Simulation summary

Ba3Tl2O6 (I4/mmm) was studied in MACE-MPA-0 (machine-learned potential), where its minimum optical phonon frequency ω_min at the Γ point (imaginary modes negative) equals -57.48 1/cm.
Within GGA-PBEsol, VPd2Pt (P4/mmm) ((100) biaxial strain, ε_∥ = -2.4%, ε_⊥ = 0) is found to have a minimum optical phonon frequency ω_min at the Γ point (imaginary modes negative) of 133.2 1/cm.
Within GGA-PBEsol, NbW4 (I4/mmm) is found to have a minimum optical phonon frequency ω_min at the Γ point (imaginary modes negative) of 107.0 1/cm, a 300 K lattice-scattering resistivity in the basal plane of 4.132 micro-ohm cm, a phonon-limited resistivity along the c axis at room temperature of 5.100 micro-ohm cm, a λ of 0.161 and a mean free path of electrons at room temperature of 28.41 nm.
HfTaAg (P4/nmm) was studied in MACE-MPA-0 (machine-learned potential), where its minimum optical phonon frequency ω_min at the Γ point (imaginary modes negative) equals 64.14 1/cm.
Within GGA-PBEsol, Co4AlIn2Ge (Pmmm) (biaxially strained by +3% in the (001) plane) is found to have a minimum optical phonon frequency ω_min at the Γ point (imaginary modes negative) of 42.23 1/cm.
Within GGA-PBEsol, Mn2CoNi9 (P-3m1) is found to have a minimum optical phonon frequency ω_min at the Γ point (imaginary modes negative) of 128.1 1/cm.
YScCu2Ga2 (P-3m1) (at 6 GPa) was studied in HSEsol, where its minimum optical phonon frequency ω_min at the Γ point (imaginary modes negative) equals 99.45 1/cm.
ScPdCoIn (F-43m) was studied in r2SCAN meta-GGA, where its minimum optical phonon frequency ω_min at the Γ point (imaginary modes negative) equals 139.3 1/cm.
Au3CuAg2 (C2/m) (+1.5% [010] uniaxial strain) was studied in PET-MAD-S 1.6 (machine-learned potential), where its minimum optical phonon frequency ω_min at the Γ point (imaginary modes negative) equals 61.72 1/cm.
FrNa2AsS4 (I-42m) (+2.25% biaxial strain in the (100) plane) was studied in r2SCAN meta-GGA, where its minimum optical phonon frequency ω_min at the Γ point (imaginary modes negative) equals 42.40 1/cm, its mean clamped-ion dielectric constant equals 3.500 and its zero-frequency electronic refractive index (directional average) equals 1.871.
Within GGA-PBEsol, MgLa2SnO6 (R-3) is found to have a minimum optical phonon frequency ω_min at the Γ point (imaginary modes negative) of -51.06 1/cm, a mean clamped-ion dielectric constant of 4.682, a zero-frequency electronic refractive index (directional average) of 2.164 and a birefringence (n_e − n_o) of -0.082.
Zr2AlC (R-3m) was studied in r2SCAN meta-GGA, where its minimum optical phonon frequency ω_min at the Γ point (imaginary modes negative) equals 174.2 1/cm.